According to r2SCAN, the (112) surface plane of ZnPtSr (Cmcm, no. 63) has a surface energy of 0.77 J/m2. At the r2SCAN level, the (0001) surface plane of Ni5LiSi3 (P63/mcm, no. 193) (without spin polarization) (remark: perhaps lowered by a distortion) shows a surface energy of 1.49 J/m2. According to r2SCAN, the (310) surface of CuIn5Se4S4 (F-43m) (remark: perhaps lowered by a distortion) has a surface energy of 0.29 J/m2. At the r²SCAN+rVV10 level, the (211) surface plane of sodalite-type Al6Ca4O13 shows a surface energy of 1.54 J/m2. According to r2SCAN, the (0001) surface of Hf3InC2 (P63/mmc) has a surface energy of 1.86 J/m2. At the r2SCAN level, the (100) surface plane of Al3CdSr (I-4m2, no. 119) shows a surface energy of 0.91 J/m2. According to r²SCAN+rVV10, the (100) surface plane of CaFe2O4-type La2BaO4 has a surface energy of 0.97 J/m2. According to r2SCAN, the (11-21) surface plane of Al2CoHf6 (P-62m, no. 189) (without spin polarization) has a surface energy of 2.01 J/m2. At the r2SCAN level, the (110) surface of LiRhGa2 (Fm-3m) shows a surface energy of 1.03 J/m2. At the r²SCAN+rVV10 level, the (10-10) surface plane of In7Te10 (R32, no. 155) (remark: perhaps lowered by a distortion) shows a surface energy of 0.36 J/m2. At the r2SCAN level, the (111) surface plane of Ga9Ni13 (C2/m, no. 12) (without spin polarization) shows a surface energy of 1.95 J/m2. According to r2SCAN, the (210) surface plane of InPdGd (Pnma, no. 62) has a surface energy of 0.98 J/m2. At the PBEsol level, the (10-10) surface of Zr4GaN2 (P63/mmc) shows a surface energy of 1.82 J/m2. According to r2SCAN, the (110) surface plane of beta-FeSi2 (without spin polarization) has a surface energy of 1.91 J/m2. According to r²SCAN+rVV10, the (011) surface plane of Zn2La5O2 (Ima2, no. 46) has a surface energy of 0.97 J/m2. At the PBEsol level, the (310) surface of Bi2TiO5 (Cmc21) shows a surface energy of 0.61 J/m2.